crystal  symmetry  case  method  result
SnGe  P63/mmc  at 6 GPa  revPBE  density of states at the Fermi level 0.522 states/eV per atom
θ-tantalum mononitride  P-6m2  -  optB86b-vdW  density of states at the Fermi level 0.032 states/eV per atom; energy relative to the P-62m structure 0.92 meV/atom
Ti3Zn  Pm-3m  -  DFT (LDA)  density of states at the Fermi level 0.872 states/eV per atom; mean Fermi velocity 2.163 10⁵ m/s
CoB  Cmcm  +2.4% uniaxial strain along [100]  rev-vdW-DF2  density of states at the Fermi level 0.368 states/eV per atom; mean Fermi velocity 3.073 10⁵ m/s; energy relative to the unstrained cell 3.617 meV/atom; uniaxial stress, positive in tension 6.180 GPa